KCu$_2$(SO$_4$)$_2$(OH)$_2$ (space group C2/m) by r2SCAN and HSE06 -> position of the strongest infrared absorption band 963 1/cm, intensity of the strongest infrared line 2287 km/mol, total IR intensity 10119 km/mol, highest polar LO phonon frequency 3631 1/cm
Ho2Ru2O7 (space group Fd-3m) by PBEsol+U -> position of the strongest infrared absorption band 581 1/cm, intensity of the strongest infrared line 5155 km/mol, total IR intensity 11194 km/mol, highest polar LO phonon frequency 694 1/cm